Compound; expt.; Functional; Superconducting transition temperature from anisotropic Eliashberg theory [K]
CuAu-type LiBi; superconducting temperature = 2.47 K (α, L1_0); anisotropic Eliashberg theory in PBEsol; 1.2